Calculated properties

ω-tungsten diboride by r2SCAN meta-GGA → mass density 12.46 g/cc, formation energy with respect to competing phases 37 meV atom⁻¹, E_coh 7.10 eV atom⁻¹, DOS(EF) 0.25 per eV per atom; vs lab value: WB2 (hexagonal): density = 12.75 g/cm³
weberite-type Ho3TaO7 by r2SCAN meta-GGA → mass density 9.06 g/cc, formation energy with respect to competing phases -6 meV atom⁻¹